Calculated properties

Calculations on a Bi atom occupying a Ge lattice site (next to 5 Ge, 2 Mo and 3 W) in WMo4Ge10 in Fmmm (on 1 of 30 sublattice sites) with MACE-MPA-0 (machine-learned potential) yield a ΔE_sub of 2.28 eV.
Calculations on Ra2MnF6 in P-3m1 with DFT (r2SCAN) yield an a of 6.009 angstrom and a unit-cell edge length c of 4.601 angstrom.
With DFT (r2SCAN), we obtain for a neutral V-on-Ti antisite (site 2 of 2) in Ti3V2C5 in C2/m (30-atom cell) an average nearest-neighbor outward relaxation at the defect site of -0.029 angstrom and a max. displacement of host atoms of 0.032 angstrom.
Calculations on the HfTa3Si2 (110) surface in Fmm2 (thickness t = 8.8 Å) with DFT-PBEsol yield a surface formation energy of 2.60 J m⁻².
With hybrid DFT (HSE06), we obtain for a neutral Fr vacancy in FrRb2Au3 in P4/mmm (24 atoms per supercell, pure elements as reference) (remark: doubtful: it includes the strain energy of another functional's geometry) an E_f of 2.54 eV.
Calculations on a neutral S vacancy (site 2 of 3) in Sn5S6Se4 in P-3m1 (45-atom cell) with r²SCAN+D3(BJ) yield an average nearest-neighbor outward relaxation at the defect site of 0.093 angstrom and a max. displacement of host atoms of 0.610 angstrom.
With hybrid DFT (HSE06), we obtain for CuAg5Sn2Sb2 in Pm a calculated bandgap energy of 0.00 eV.
Calculations on a vanadium atom occupying a Ti lattice site in TiAl2 in P63/mmc (on 1 of 12 sublattice sites) with DFT-PBEsol yield a density of states within about 0.4 eV of the Fermi energy of 0.508 states/eV per atom.
With r²SCAN+rVV10, we obtain for a free-standing 2D crystal of MnCoNiSe3 in P21/m (2-layer slab) (remark: doubtful) a cleavage energy of 0.43 J m⁻².
Calculations on O substituting for N (next to 4 Sc and 2 Y) in Y2Sc3InN6 in P2/m (1 in 12) with DFT (r2SCAN) yield a ΔE_sub of -2.74 eV.
Calculations on neutral Ge on the Cd site in copper cadmium germanium selenide (Cu2CdGeSe4) in Pc (32 atoms per supercell, pure elements as reference) with DFT (LDA) (remark: doubtful: it includes the strain energy of another functional's geometry) yield an E_f of 1.42 eV.
With DFT (r2SCAN), we obtain for RuFeRhGa in F-43m (remark: without LO-TO splitting) a top zone-centre optical mode of 238 cm^-1.
With DFT (r2SCAN), we obtain for Pb2CdSeTe2 in P-3m1 an a of 4.434 angstrom and a unit-cell edge length c of 10.82 angstrom.
With DFT (r2SCAN), we obtain for the RhSn2 (101) surface in I4/mcm (thickness t = 8.5 Å) an E_vac − E_F of 4.48 eV.
With DFT (LDA), we obtain for a neutral In vacancy (site 2 of 3) in BaAg6In6 in C2/m (26 atoms per supercell, pure elements as reference) (remark: doubtful: it includes the strain energy of another functional's geometry) an E_f of 1.64 eV.
Calculations on a Ba atom occupying a La lattice site in SrLa2O4 in Cmcm (25% Ba-doped) with hybrid DFT (HSE06) yield a calculated maximum bandgap in the neighbourhood of the Fermi energy of 2.611 eV, a calculated ε(lowest unoccupied) − ε(highest occupied) of 1.282 eV, a total magnetic moment per cell of 1 Bohr magnetons and a largest local magnetic moment (spin contribution) of 0.556 Bohr magnetons.
Calculations on a free-standing 2D crystal of HMnCl3 in P-1 (2-layer slab) with rVV10 (remark: not the ground state) yield an ionization potential of 6.14 eV.
With DFT-PBEsol, we obtain for the AgCu (100) surface in P4/nmm (thickness t = 5.7 Å) a surface formation energy of 1.44 J m⁻².
Calculations on the Mg2Pd3Sn (10-10) surface in P-3m1 (thickness t = 3.9 Å) with hybrid DFT (HSE06) yield a calculated bandgap energy of 0.00 eV.
Calculations on W3Pd in Pm-3n with DFT (r2SCAN) yield a density of states within about 0.4 eV of the Fermi energy of 0.878 states/eV per atom, a polycrystalline shear modulus in the Voigt-Reuss-Hill approximation of 97.96 GPa, an E_Hill of 264.8 GPa, a c11 of 574.9 GPa, a c12 of 157.9 GPa and a c44 of 55.87 GPa.
Calculations on PdNiSb in F-43m with HISS yield a density of states within about 0.4 eV of the Fermi energy of 0.418 states/eV per atom.
With r²SCAN+SOC, we obtain for Bi substituting for Sn (site 1 of 2) in Pd12CuSn3 in P4/mmm (1 in 6) a density of states within about 0.4 eV of the Fermi energy of 0.636 states/eV per atom.
Calculations on a neutral Sc vacancy (site 2 of 3) in Sc3MoN4 in P2/c (32 atoms per supercell, pure elements as reference) with DFT (LDA) (remark: doubtful: it includes the strain energy of another functional's geometry) yield an E_f of 6.25 eV.
Calculations on neutral Al on the C site (next to 6 Ti) in HfTi4Al2C3 in R-3m (40 atoms per supercell, pure elements as reference) with DFT (r2SCAN) yield an E_f of 5.91 eV.
With HSEsol, we obtain for a (001) slab of strontium monofluorophosphate (SrPO3F) in P21/c (thickness t = 10.3 Å) an ionization potential of 7.99 eV.
With DFT (r2SCAN), we obtain for the Pd2Al (001) surface in Pnma (thickness t = 11.7 Å) an E_vac − E_F of 4.44 eV.
With r²SCAN+SOC, we obtain for a Mg atom occupying a Sn lattice site in Pd5SnGe in P4/mmm (on 1 of 4 sublattice sites) a density of states within about 0.4 eV of the Fermi energy of 0.231 states/eV per atom.
With hybrid DFT (HSE06), we obtain for the Pd8InGa2 (001) surface in Immm (thickness t = 12.1 Å) a density of states within about 0.2 eV of the Fermi energy of 0.230 states/eV per atom.
Calculations on Nb2V3Al in P63/mmc with hybrid DFT (HSE06) (remark: doubtful: it includes the strain energy of another functional's geometry) yield a ΔH_f of -0.18 eV per atom.
With SevenNet-0 (machine-learned potential), we obtain for CaIrAl3Ga3 in P4mm a ΔH_f of -0.46 eV per atom.
Calculations on TiIrPdCu in F-43m with HSEsol yield a density of states within about 0.4 eV of the Fermi energy of 0.268 states/eV per atom.
With DFT-PBEsol, we obtain for Ca2SnSiO6 in C2/m a K_0 of 166 GPa.